Calculated properties

1. Ti₂Nb₂In, thin film exposing the (010) face, roughly 11 angstroms thick, using the ordered phase's crystallographic axes: HSE density of states within about 0.2 eV of the Fermi level 0.848 states/eV per atom
2. CaZr₄Zn₅ (1 0 1) surface [P4/mmm], 13.2 Å thick film: GAM density of states within about 0.2 eV of the Fermi level 0.900 states/eV per atom
3. Ru₂BiO₆ (11-20) surface [P-31m], 10.4 Å thick film: r²SCAN density of states within about 0.2 eV of the Fermi level 0.740 states/eV per atom
4. Y₃PTe₂ (10-10) surface [P-3m1], 10.7 Å thick film: AM05 density of states within about 0.2 eV of the Fermi level 0.591 states/eV per atom
5. Ag₂CuIn₄ (1 1 0) surface [C2/m], 4.1 Å thick film: HSE12s (remark: doubtful) density of states within about 0.2 eV of the Fermi level 0.390 states/eV per atom
6. MoCoP (1 0 0) surface [Pnma], 5.7 Å thick film: HSE density of states within about 0.2 eV of the Fermi level 0.494 states/eV per atom
7. W₆Mo (0 0 1) surface [I4/mmm], 11.0 Å thick film: MS-PBEl density of states within about 0.2 eV of the Fermi level 0.826 states/eV per atom
8. Nb₂RhAl₃ (10-10) surface [P6₃/mmc], 13.5 Å thick film: GGA-PBEsol density of states within about 0.2 eV of the Fermi level 0.511 states/eV per atom
9. Co₂Pd₂Ni₅, thin film exposing the (100) face, roughly 10 angstroms thick, using the ordered phase's crystallographic axes, outermost cobalt atoms replaced by platinum: BEEF-vdW density of states within about 0.2 eV of the Fermi level 1.387 states/eV per atom, spin polarisation near the Fermi level -76.13 %, largest spin moment on one atom 1.823 μB
10. Co₃Al₄ (0001) surface [R-3m], 19.2 Å thick film: HSE density of states within about 0.2 eV of the Fermi level 0.508 states/eV per atom
11. Mg₄Ag₅Sn (1 1 0) surface [P4/mmm], 9.6 Å thick film: HSE density of states within about 0.2 eV of the Fermi level 0.272 states/eV per atom
12. PtSeTe [P21/m], (010) surface, 5.9 Å film: r²SCAN density of states within about 0.2 eV of the Fermi level 0.433 states/eV per atom
13. ZrTa2Nb3 [P4/mmm], (110) surface, 7.0 Å film: AM05 density of states within about 0.2 eV of the Fermi level 1.452 states/eV per atom
14. MoPd₂ [Cmcm]: r²SCAN density of states within about 0.2 eV of the Fermi level 0.530 states/eV per atom
15. MnFeAs [P-62m]: HSE density of states within about 0.2 eV of the Fermi level 0.272 states/eV per atom, spin polarisation near the Fermi level 23.49 %, largest spin moment on one atom 3.841 μB; vs lab value: MnFeAs (Cu2Sb type, P4/nmm): ordered moment = 3.6 μB (for Mn, M(II) site, mainly Mn)
16. Y3Sb2Te, (10-10) film, about 11 Å thick ({211} on the underlying cubic axes), with Lu for the outermost Y: HISS density of states within about 0.2 eV of the Fermi level 0.503 states/eV per atom
17. Y5P4S, (100) film, about 9 Å thick ({310} on the underlying cubic axes), with In for the outermost Y: GGA-PBEsol density of states within about 0.2 eV of the Fermi level 0.225 states/eV per atom
18. V₃CrSe₈ [R-3m], 2D sheet, 1-layer: HSE03 (remark: doubtful: the cells may be in different spin or electronic states, so their differences needn't come from the stated change) density of states within about 0.2 eV of the Fermi level 0.180 states/eV per atom, spin polarisation near the Fermi level 45.22 %, largest spin moment on one atom 2.933 μB
19. TiV2, (10-10) film, about 13 Å thick, with Nb for the outermost V: HSEsol density of states within about 0.2 eV of the Fermi level 1.055 states/eV per atom
20. LaRh₂P₂ (1 0 0) surface [I4/mmm], 4.1 Å thick film: r²SCAN+SOC density of states within about 0.2 eV of the Fermi level 0.931 states/eV per atom
21. CaAuZn₂, thin film exposing the (010) face, roughly 10 angstroms thick, using the ordered phase's crystallographic axes, outermost calcium atoms replaced by lithium: BEEF-vdW (remark: doubtful) density of states within about 0.2 eV of the Fermi level 0.389 states/eV per atom
22. NbPt3 [Pmmn], (100) surface, 6.8 Å film: LDA density of states within about 0.2 eV of the Fermi level 0.497 states/eV per atom
23. HfTiGe (10-10) surface [P-62m], 6.1 Å thick film: BEEF-vdW density of states within about 0.2 eV of the Fermi level 1.559 states/eV per atom
24. Hf5In [P-62m], (10-10) surface, 14.1 Å film: r²SCAN density of states within about 0.2 eV of the Fermi level 0.943 states/eV per atom
25. Hf2ZrTiTe8 [C2/m], sheet, 2 layers: r²SCAN+rVV10 density of states within about 0.2 eV of the Fermi level 0.254 states/eV per atom
26. YRh₂PdGa₄ (11-20) surface [R-3m], 10.5 Å thick film: r²SCAN density of states within about 0.2 eV of the Fermi level 0.493 states/eV per atom
27. Au4Zn [R-3m], (10-11) surface, 10.0 Å film: r²SCAN+D4 density of states within about 0.2 eV of the Fermi level 0.292 states/eV per atom
28. BaLaSi₂ (1 0 0) surface [Cmcm], 11.4 Å thick film: r²SCAN density of states within about 0.2 eV of the Fermi level 0.683 states/eV per atom
29. Co₆PdNi (11-20) surface [P3m1], 5.0 Å thick film: r²SCAN density of states within about 0.2 eV of the Fermi level 0.856 states/eV per atom, largest spin moment on one atom 2.192 μB
30. Cr₃Mn₄ [I4/mmm]: rev-vdW-DF2 density of states within about 0.2 eV of the Fermi level 1.345 states/eV per atom
31. ScAl₂Si₂ (0001) surface [P-3m1], 12.3 Å thick film: r²SCAN (remark: doubtful) density of states within about 0.2 eV of the Fermi level 0.416 states/eV per atom
32. YMnAu4, (110) film, about 8 Å thick: AM05 density of states within about 0.2 eV of the Fermi level 0.517 states/eV per atom, spin polarisation near the Fermi level -20.75 %, largest spin moment on one atom 4.114 μB